## Ba2O (space group P4/nmm), (100) surface, 10.1 Å film
hybrid DFT (HSE06) results
remark: doubtful: it includes the strain energy of another functional's geometry
specific surface energy: 0.24 J/m2

## Ag₂SnTe₃ (space group Fdd2, no. 43), (010) face, 6.8 Å slab
HISS results
remark: doubtful: it includes the strain energy of another functional's geometry
specific surface energy: 0.35 J/m2

## CaC2-type CeC₂, (110) face, 13.1 Å slab
MACE-MPA-0 (machine-learned potential) results
specific surface energy: 0.83 J/m2

## Pd₄Te (space group P4̄2₁c, no. 114), (001) face, 11.5 Å slab
MACE-MPA-0 (machine-learned potential) results
specific surface energy: 0.95 J/m2

## Ti4Mo3 (space group R-3m), (0001) surface, 12.8 Å film
EAM (force field) results
specific surface energy: 2.33 J/m2

## In2Al (space group Fddd), (010) surface, 7.2 Å film
DFT (PBEsol) results
specific surface energy: 0.61 J/m2

## KGeNO (space group Pca2₁, no. 29), (100) face, 5.7 Å slab
DFT (r2SCAN) results
specific surface energy: 0.88 J/m2

## IrNiCuAl (space group F4̄3m, no. 216), (110) face, 8.2 Å slab
HISS results
remark: doubtful: it includes the strain energy of another functional's geometry
specific surface energy: 2.19 J/m2

## AgCuF₆ (space group R3̄, no. 148), (112̄0) face, 5.2 Å slab
DFT (r2SCAN) results
specific surface energy: 0.58 J/m2

## Mn₂Fe₂Co (space group R3m, no. 160), (112̄0) face, 7.3 Å slab
MEAM (force field) results
specific surface energy: 1.94 J/m2

## LaGaSe₂ (space group Pmc2₁, no. 26), (110) face, 10.2 Å slab
MS0 results
remark: doubtful: it includes the strain energy of another functional's geometry
specific surface energy: 0.64 J/m2

## Ti₃Nb₂Al₂ (space group R3̄m, no. 166), (101̄1) face, 7.6 Å slab
SCAN+rVV10 results
specific surface energy: 2.51 J/m2

## Ta2RuCoSi2 (space group R-3m), (11-20) surface, 3.9 Å film
DFT (r2SCAN) results
specific surface energy: 2.03 J/m2

## AcOH (space group F4̄3m, no. 216), (110) face, 8.3 Å slab
DFT (r2SCAN) results
specific surface energy: 0.75 J/m2

## La₃In₂Ge (space group P3̄m1, no. 164), (101̄0) face, 14.0 Å slab
vdW-DF3-opt1 results
remark: doubtful: it includes the strain energy of another functional's geometry
specific surface energy: 1.04 J/m2

## Zn7Al (space group I4/mmm), (100) surface, 9.7 Å film
HISS results
remark: doubtful: it includes the strain energy of another functional's geometry
specific surface energy: 1.02 J/m2

## Sc₂IrCo (space group Fm3̄m, no. 225), (110) face, 6.7 Å slab
BEEF-vdW results
remark: doubtful: it includes the strain energy of another functional's geometry
specific surface energy: 1.87 J/m2

## Cs₂GeF₂Cl₄ (space group I4/mmm, no. 139), (100) face, 3.5 Å slab
DFT (r2SCAN) results
specific surface energy: 0.16 J/m2

## Rh₅Zn (space group P4/mmm, no. 123), (101) face, 5.2 Å slab
SevenNet-0 (machine-learned potential) results
specific surface energy: 1.66 J/m2

## antifluorite Mg₂C, (110) face, 15.3 Å slab
SCAN results
remark: doubtful: it includes the strain energy of another functional's geometry
specific surface energy: 1.52 J/m2

## HgZn₂S₃ (space group P2₁, no. 4), (110) face, 7.6 Å slab
hybrid DFT (HSE06) results
specific surface energy: 0.30 J/m2

## AgNO₃ (space group P2₁2₁2, no. 18), (001) face, 20.4 Å slab
DFT (r2SCAN) results
specific surface energy: 0.29 J/m2

## CaCu2S2 (space group P-3m1), (11-20) surface, 11.5 Å film
DFT (r2SCAN) results
specific surface energy: 0.67 J/m2

## Hf₃Au₂CuAl₃ (space group P6̄2m, no. 189), (101̄0) face, 5.8 Å slab
DFT-LDA results
remark: doubtful: it includes the strain energy of another functional's geometry
specific surface energy: 2.38 J/m2